Computed values

## the reaction CH3CH2I* → CH3CHI* + H* on Rh(111) precovered with 2.5 Me-amd per nm², 1.57 nm² cell, Me-amd: N,N'-dimethylacetamidinate
harmonic transition-state theory on rev-vdW-DF2 results
remark: this method missed its lab check on clean surfaces' barriers; the barrier may be too high, as the path starts above the reactants' lowest state
log10(k_f/s⁻¹) at 200 °C: 1.0
log10(k_f/s⁻¹) at 300 °C: 2.9
log10(k_f/s⁻¹) at 400 °C: 4.2
log10 of the reverse rate constant in s⁻¹ at 300 °C, per site at unit coverages: 8.0

## zincblende ZnS, cobalt substituting for zinc (Co_Zn)
r2SCAN results
nearest-neighbor Co-S distance (charge state 0): 2.31 Å
distance of the Co atom from the lattice site, charge 0: 0.03 Å
nearest-neighbor Co-S distance (charge state -1): 2.27 Å
distance of the Co atom from the lattice site, charge -1: 0.14 Å

## the sublimation 1/2 In2(C12H26N2O2)2(Me)2(s) → InC13H29N2O2(g) (C12H26N2O2 has SMILES CN(C)CCN(CC(C)(C)[O-])CC(C)(C)[O-]), molecular crystal, space group P21/c, 2 formula units per primitive cell, hypothetical packing copied from the Al analogue
r²SCAN+rVV10//rev-vdW-DF2 results
remark: the same calculation in rev-vdW-DF2 missed its lab check on differences between like compounds
static sublimation energy without vibrational contributions: 163.1 kJ mol⁻¹
enthalpy of sublimation at 298 K, estimated as the static sublimation energy minus 2RT: 158.1 kJ mol⁻¹

## monoclinic ZrO2, yttrium–chlorine complex (Y_Zr–Cl_O), charge -1, spin 1/2, on the O site with 3 Zr at a mean 2.09 Å, about C1 symmetry, nucleus: Zr with 7 O at 2.06 to 2.29 Å, 5.56 Å from the atom with the most spin
r²SCAN on HSE06 geometries results
remark: hardly checked against measurements for such a metal; much of the isotropic part may be the PAW potential's error; the isotropic part is numerically unsure by about 3 MHz; the orbital term is left out, and may be large; the isotropic part lacks core polarization; in a test radical the isotropic part was over 25% off the all-electron value
isotropic ⁹¹Zr HFCC: -4.64 MHz

## Te-doped GaSb (F-43m, 2.7×10²⁰ cm⁻³, 1.56% of Sb sites substituted), periodically repeated neutral impurity, at the pure host's r2SCAN+rVV10 lattice constants, SOC not included
r2SCAN results
remark: not checked against measurements
computed undoped host band gap: 0.506 eV

## the reaction (CH3)3CNH2* → (CH3)3CNH* + H* on Mo(110) precovered with 2.3 (Cp) per nm², 1.75 nm² cell
harmonic transition-state theory on r²SCAN+rVV10//rev-vdW-DF2 results
remark: the same calculation in rev-vdW-DF2 missed its lab check on clean surfaces' barriers; any barrier to entering the layer is left out; may be too fast, as any rise to the separated fragments isn't counted
common logarithm of the reaction probability per surface collision from the gas phase at 300 °C, layer blocking not included: -0.3

## gas-phase dissociative electron attachment e⁻ + Fe(C2Me2)(CO)4 → Fe(C2Me2)(CO)3⁻ + CO, C2Me2: 2-butyne
r²SCAN-D4//ωB97X-D3(BJ) results
remark: not checked against measurements; the double hybrid and the other functionals disagree
thermochemical onset at 0 K: -0.83 eV

## MoO2Br2 adsorbed on Si-terminated Mo3Si(110) precovered with 17.7 Si per nm², 1.35 nm² cell
rev-vdW-DF2 results
remark: the surface itself rearranges; an adsorbed state may be short-lived; the search may have missed a lower arrangement of the layer
net atoms-in-molecules (AIM) charge of the adsorbate: -2.30 e
adsorbate-induced work function change: 0.43 eV
harmonic ν_max of the adsorbate: 671 cm⁻¹